Calculated properties

yttrium scandium aluminum oxide (YScAl<sub>2</sub>O<sub>6</sub>) (No. 155) | HSE06 (remark: doubtful: it includes the strain energy of another functional's geometry) | energy of mixing from YAlO3 and ScAlO3 in the R-3c structure 13.85 meV/atom